[r²SCAN with spin–orbit coupling] K2S5 in P2_12_12_1: intrinsic thermopower at 900 K = -670 μV K⁻¹